DFT results

- elemental ruthenium in P63/mmc, Pd_Ru at the (10-11) CTB: PBEsol on r2SCAN geometries (remark: not checked against measurements) segregation energy E_seg at the fault-plane site with the smaller atomic volume, negative if segregation is favourable -0.061 eV, E_seg at the most stable site near the fault, negative for binding -0.082 eV
- reduced-density amorphous InGaZnO4 (ρ = 5.53 g cm⁻³), O atom (bonded to 1 In, 1 Ga and 1 Zn; 3.85 Å from the defect) at an O vacancy holding two H (charge +2; as one H on metal and a hydroxyl; the missing O was bonded to 1 In and 2 Ga; nearest metals Ga at 1.7 Å, In at 2.2 Å, Ga at 2.5 Å, Zn at 3.0 Å and Ga at 3.5 Å): r2SCAN meta-GGA (remark: not checked against measurements; a learned potential made the glass; without the cell's charged background, about 0.2 eV higher per unit of positive charge; with the core hole its sign may differ) initial-state O 1s binding energy relative to the average for oxygen in the defect-free film -0.07 eV, initial-state O 1s core-level binding energy shift relative to the same atom in the defect-free structure 0.06 eV